Computed values

Hf2Fe7 [C2/m] by Meep, on r²SCAN -> WGP ER (λ = 248 nm) 27.7 dB, WGP transmission T (λ = 248 nm) 48 %
SnGe7Te8 [R3m], (01-15) surface by r²SCAN+rVV10 -> surface energy γ 0.37 J/m2